{"compound": "amorphous InGaZnO4 (cooled at 3 K/ps)", "system": "In atom (bonded to 4 O at 2.03 to 2.18 Å), defect-free, quenched sample 5", "method": "HSE06 on r2SCAN geometries", "remark": "such values missed their lab check, which had only other elements; a learned potential made the glass", "¹¹⁵In quadrupolar coupling constant C_Q [MHz]": -290}